Computed values

CdZnSSe in P3m1 by vdW-DF-cx => atomic volume 23.6 Å³ per atom